Calculated properties

Task: estimate the r²SCAN result for an interstitial Mg atom in amorphous hydrogenated silicon carbonitride, a-SiCN:H, containing 39 at.% H (charge +2, mean over cells' lowest sites) (remark: this method missed its lab check; the glass is a bond-switching model).
Answer: minimum interatomic distance to Mg 2.03 Å

Task: estimate the r²SCAN result for interstitial Mg at the threading edge (a-type) dislocation in hexagonal gallium mononitride [P63mc, #186] (Burgers vector 1/3⟨11-20⟩, line along [0001], glide plane (1-100), core structure: 5/7 ring, one defect per 10.4 Å of line).
Answer: nearest-neighbor distance of Mg in bulk, q = +2 2.04 Å and Löwdin charge of Mg in the bulk, charge state +2 1.74 e

Task: estimate the r²SCAN result for Mg on Si's site at the Frank partial of interstitial type in cubic elemental silicon [Fd-3m, #227] (Burgers vector 1/3⟨111⟩, line along ⟨110⟩, fault plane (111), core structure: 5/7 ring, with every atom fourfold, one defect per 15.4 Å of line).
Answer: nearest-neighbor distance of Mg in bulk, q = -1 2.51 Å, Löwdin charge of Mg in the bulk, charge state -1 1.37 e and m_Hirshfeld(Mg) in the bulk, q = -1 0.10 μ_B

Q: What does GGA-PBEsol give for Mg on Al's site at the 1/2⟨110⟩ 60° dislocation in Al [Fm-3m] (Burgers vector 1/2⟨110⟩, line along ⟨110⟩, glide plane (111), one defect per 8.5 Å of line)?
A: The nearest-neighbor distance of Mg in the bulk is 2.86 Å and the net charge on the magnesium atom from Löwdin population analysis, in the bulk is 1.49 e.

Q: What does r²SCAN give for a single interstitial Mg atom in a-GeO2 (charge +2, mean over cells' lowest sites) (remark: this method missed its lab check; a learned potential made the glass)?
A: The minimum interatomic distance to Mg is 2.01 Å.

Task: estimate the GGA-PBEsol result for Mg on Cu's site at the 1/2⟨110⟩ 60° dislocation in cubic copper [Fm-3m, #225] (Burgers vector 1/2⟨110⟩, line along ⟨110⟩, glide plane (111), one defect per 7.6 Å of line).
Answer: nearest-neighbor distance of Mg in the bulk 2.55 Å and net charge on the magnesium atom from Löwdin population analysis, in the bulk 0.94 e

Q: What does r²SCAN give for an extra Mg atom in organosilicate glass (SiCOH) with CH2 as a quarter of its bridges (charge 0, mean over cells' lowest sites) (remark: this method missed its lab check; the glass is a bond-switching model)?
A: The minimum interatomic distance to Mg is 1.73 Å.

Task: estimate the r²SCAN result for a single interstitial Mg atom in a-SiO2 (charge +1, mean over cells' lowest sites) (remark: this method missed its lab check; a learned potential made the glass).
Answer: minimum interatomic distance to Mg 1.84 Å

Task: estimate the r²SCAN result for the Mg interstitial defect in hydrogenated amorphous silicon nitride with excess Si (SiN:H, 13 at.% H) (charge +2, mean over cells' lowest sites) (remark: this method missed its lab check; the glass is a bond-switching model).
Answer: minimum interatomic distance to Mg 1.99 Å

Q: What does GGA-PBEsol give for Mg on Ir's site at the 1/2⟨110⟩ 60° dislocation in cubic iridium [Fm-3m, #225] (Burgers vector 1/2⟨110⟩, line along ⟨110⟩, glide plane (111), one defect per 8.1 Å of line)?
A: The nearest-neighbor distance of Mg in the bulk is 2.7 Å and the net charge on the magnesium atom from Löwdin population analysis, in the bulk is 1.16 e.

Task: estimate the r²SCAN result for an extra Mg atom in fluorosilicate glass (SiOF) with 7% F (charge +2, mean over cells' lowest sites) (remark: this method missed its lab check; the glass is a bond-switching model).
Answer: minimum interatomic distance to Mg 2.00 Å

Q: What does GGA-PBEsol give for Mg on Mo's site at the 1/2⟨111⟩ screw dislocation in cubic molybdenum [Im-3m, #229] (Burgers vector 1/2⟨111⟩, line along ⟨111⟩, one defect per 8.1 Å of line)?
A: The Mg nearest-neighbour distance at the dislocation core is 2.68 Å, the q_Löwdin(Mg) at the dislocation core is 1.14 e, the separation between the most favourable binding site and the centre of the dislocation core is 1.6 Å and the excess Voronoi volume of the lowest-energy site, evaluated in the undecorated dislocation core is 3.3 %.